formula, space group, system, method, result
triclinic Pb5Ti5O14, "P1, #1", -, r²SCAN+U, C24 30.0 GPa; C25 2.0 GPa; C26 -28.4 GPa; C34 11.8 GPa; C35 19.8 GPa; C36 -6.9 GPa
trigonal HfZr3C2Sb2, "P3m1, #156", 121Sb Mössbauer spectrum, r²SCAN, site-averaged isomer shift δ_IS (rel. to InSb) 0.36 mm/s
orthorhombic Li3AgCl4, "Pmn2_1, #31", -, HSE, computed min. direct gap 5.20 eV; computed fundamental gap including spin–orbit effects 5.13 eV
tetragonal Fr4NpO5, "I4, #79", -, r²SCAN+rVV10, NN Np–O separation 2.00 angstrom; NN Fr–O separation 2.99 angstrom
NiRhO2, R-3m, -, r²SCAN+U, net magnetic moment μ 0.06 μ_B/atom
orthorhombic La2CuInSe5, "Pnma, #62", -, r²SCAN, average Bader volume of La 21.5 Å^3; average Bader volume of Cu 13.8 Å^3; average Bader volume of In 17.1 Å^3; average Bader volume of Se 29.4 Å^3
tetragonal TaFe2B2, "I4/mmm, #139", -, r²SCAN, average Bader charge of Ta 1.60 e; average Bader charge of Fe 0.18 e; average Bader charge of B -0.98 e
Y2MnSbO7, Imma, -, r²SCAN+U, saturation magnetic polarisation J_s 0.35 T